Compound  Space group  Theory  Result
orthorhombic Ga4CaO7  Pmn21, #31  r²SCAN  mh* (∥ c) 2.2 mₑ; mh* along a 13 mₑ; b-axis hole effective mass 36 mₑ
monoclinic V2FeS4  C2/m, #12  r²SCAN  Bader volume averaged over Fe sites 10.1 Å^3; Bader volume averaged over V sites 9.6 Å^3; Bader volume averaged over S sites 21.8 Å^3
monoclinic V4CrLi3O8  C2/m, #12  r2SCAN+U  convex hull distance ΔE_hull 10 meV per atom; density 4.59 g/cm³
Ba2PN3  P-1  HSE06  calculated E_gap 2.91 eV